Simulation summary

formula; symmetry; method; density [g/cm3]; E_hull (compound itself excluded from the hull) [meV atom⁻¹]; cohesion energy [eV atom⁻¹]; observed
wurtzite BeO; P63mc; r²SCAN+rVV10; 3.05; -2988; 6.39; density 3.01 g/cm³ (wurtzite, X-ray density), cohesive energy 1183.1 kJ/mol (298 K, enthalpy of atomisation at 298.15 K)